DFT results

DFT-LDA predicts that the point defect Re_Ta in C15 TaCr2 (1 out of 8) (remark: doubtful: it includes the strain energy of another functional's geometry) has an energy of substitution of 0.61 eV.
DFT (PBEsol) predicts that ordered In0.75Al0.125Ga0.125As0.75P0.25 in I4/mmm has an average DOS within approximately ±0.4 eV of the Fermi level of 0.482 states/eV per atom and an enthalpy of mixing ΔH_mix from the P4/mmm end members In3GaAs3P and In3AlAs3P of 0.893 meV/atom.
DFT (PBEsol) gives the (11-20) surface of Ti2VMoC4 in R3m (4.5 Å film) a surface energy γ of 3.53 J m-2.
HSE06 hybrid DFT predicts that the point defect Ca_La in strontium lanthanum copper antimonide (SrLaCu2Sb2) in P-3m1 (1 out of 4) has an average DOS within approximately ±0.4 eV of the Fermi level of 0.306 states/eV per atom.
r²SCAN+D3(BJ)-ATM+SOC predicts that ordered W0.25Mo0.75Ru3 in P-6m2 has an average DOS within approximately ±0.4 eV of the Fermi level of 0.966 states/eV per atom.
r2SCAN meta-GGA gives the point defect V_Fe^{×} in intermetallic Fe2Pt in Fd-3m (24-atom simulation cell) an average DOS within approximately ±0.4 eV of the Fermi level of 0.512 states/eV per atom, a spin polarisation near the Fermi level of -51.73 %, a net magnetic moment of the simulation cell (spin only) of 45.69 μ_B and a max. atomic spin moment ms of 2.990 μ_B.
HSE06 hybrid DFT gives a neutral Cd vacancy in CdIn2S2Se2 in C2 (35-atom cell) a theoretical largest spacing between adjacent energy levels near the Fermi level of 1.150 eV, a theoretical highest occupied to lowest unoccupied eigenvalue gap of 0.541 eV, a net magnetic moment of the simulation cell (spin only) of 2 μ_B and a max. atomic spin moment ms of 0.449 μ_B. Experiment gives undoped CdIn2S2Se2 (phase not stated) a band gap of 1.95 eV (298 K).
optB88-vdW+U gives the point defect Cr_Li^{×} (site 2 of 2) in lithium chromium chloride (Li5CrCl8) in Cmmm (28-atom simulation cell) a net magnetic moment of the simulation cell (spin only) of 11 μ_B and a max. atomic spin moment ms of 3.827 μ_B.
vdW-DF-cx gives CuAu-type NbIr an average DOS within approximately ±0.4 eV of the Fermi level of 0.817 states/eV per atom.
MACE-MPA-0 (machine-learned potential) predicts that intermetallic Zr4Ti2Ni9 in Cm has an average volume per atom of 14.4 Å^3/atom.
DFT (PBEsol) gives scandium hafnium manganese telluride (Sc3Hf3MnTe2) in P-62m an average volume per atom of 20.5 Å^3/atom.
HSE06 hybrid DFT predicts that the (001) surface of Ca2Ir2GaAl in C2/c (6.2 Å film) has a work function φ of 3.62 eV.
r2SCAN meta-GGA gives francium potassium chloride (Fr2KCl3) in P-3m1 a polycrystalline shear modulus in the Voigt-Reuss-Hill approximation of 6.70 GPa, an E_Hill of 17.53 GPa, an elastic constant C11 of 22.52 GPa, an elastic constant C12 of 8.73 GPa, an elastic constant C13 of 13.24 GPa and an elastic constant C33 of 21.62 GPa.
DFT-LDA gives the point defect Se_Te (next to 4 Cd) in ordered Cd0.75Hg0.25Te in Amm2 (1 out of 16) (remark: doubtful: it includes the strain energy of another functional's geometry) an energy of substitution of -0.29 eV.
r2SCAN meta-GGA predicts that ordered BaHf0.5Zr0.5F6 in C222 has a theoretical E_gap of 7.20 eV.
r²SCAN+D3(BJ)+SOC gives the point defect Se_As (site 5 of 8) in ordered In0.125Ga0.375Al0.5As in Cm (1 out of 24) (remark: doubtful: it includes the strain energy of another functional's geometry) an energy of substitution of 0.69 eV.
rSCAN gives the point defect V_Ca^{×} in calcium platinum nitride (CaPtN) in P42/mmc (24-atom simulation cell) (remark: doubtful) an average DOS within approximately ±0.4 eV of the Fermi level of 0.308 states/eV per atom.
DFT (PBEsol) predicts that the point defect V_Ba^{×} in intermetallic Ba2MgAl7 in P-4m2 (30-atom simulation cell, with respect to the elemental phases) has an E_form of 3.43 eV.
r2SCAN meta-GGA gives intermetallic IrAg8 in I4/mmm a lattice constant a of 8.583 Å and a cell parameter along the c axis of 4.123 Å.
HSE03 gives a sheet of hafnium selenide (Hf3Se2) in I4/mmm (3-layer stack) a theoretical E_gap of 0.00 eV.
DFT-LDA predicts that As substituting for Se (site 4 of 8) in Cu4Ga3AlSe8 in P1 (1 in 16) (remark: doubtful: it includes the strain energy of another functional's geometry) has an energy of substitution of 1.20 eV.
SOGGA predicts that the (100) surface of NpNi2Ge2 in I4/mmm (4.0 Å film) (remark: not the ground state) has an average DOS within approximately ±0.2 eV of the Fermi level of 1.830 states/eV per atom, a spin polarisation near the Fermi level of 58.97 % and a max. atomic spin moment ms of 3.779 μ_B.
r²SCAN+SOC gives ordered Cd0.2Zn0.8S0.2Se0.8 in I-4m2 a theoretical E_gap of 1.52 eV.
TM gives the point defect Ga_Zr^{×} (next to 3 Bi, 2 Ga and 10 Zr) in intermetallic Zr10Ga3Bi3 in P-62m (32-atom simulation cell, with respect to the elemental phases) (remark: doubtful: it includes the strain energy of another functional's geometry) an E_form of 0.83 eV.
r²SCAN+D3(BJ) gives a sheet of HfSnSSe3 in Pm (2-layer stack) a cleavage energy of 0.32 J m-2.
rev-vdW-DF2 predicts that TiMoSe2Te2 in P3m1 has an average DOS within approximately ±0.4 eV of the Fermi level of 0.443 states/eV per atom.
SevenNet-0 (machine-learned potential) predicts that Ti substituting for Zr (8-fold site) in Zr5Ga3 in P63/mcm (1 in 20) has an energy of substitution of -0.07 eV.
MACE-MPA-0+D3(BJ) (machine-learned potential) gives ordered BeGe0.5Si0.5AsP in P1 a bulk modulus of 95 GPa.
DFT (PBEsol) gives a (001) slab of Rb (rubidium) in I4/mmm (21.3 Å thick film) a work function φ of 2.14 eV. Experimentally, Rb (Im-3m) has a work function of 2.13 eV (approximate, photoelectric threshold).
r2SCAN meta-GGA predicts that Mg2Ac4Ni2O11N in Pm (close pair) (remark: doubtful: the reference from which the result counts may be unsound) has a pair interaction energy E_int (negative values indicate attraction) of -2.559 eV.
HSE06 hybrid DFT gives a neutral Li vacancy in LiLuNiGe in F-43m (32-atom cell, from the pure elements) (remark: doubtful: it includes the strain energy of another functional's geometry) an E_form of -0.05 eV.
v2-sregTM gives a neutral Ge-on-W antisite in TaWGe2Si2 in P4/mmm (24-atom cell) an average DOS within approximately ±0.4 eV of the Fermi level of 0.312 states/eV per atom.